Calculated properties

According to PBEsol on HSE06 geometries, a defect pair of Ca on the Al site and C on the O site in alpha-Al<sub>2</sub>O<sub>3</sub> (R-3c) (charge -1, spin 1, about C1 symmetry) has a spin population summed over all Al atoms of 0.14 electrons, a spin population summed over all C atoms of 1.42 electrons, a spin population summed over all Ca atoms of 0.06 electrons and a spin population summed over all O atoms of 0.38 electrons.
At the r2SCAN on HSE06 geometries level, Ga on Al's site next to a vacancy of Al in wurtzite AlN (P63mc) (charge -1, spin 1, about C1 symmetry) shows a spin population summed over all Al atoms of 0.00 electrons, a spin population summed over all Ga atoms of 0.00 electrons and a spin population summed over all N atoms of 2.00 electrons.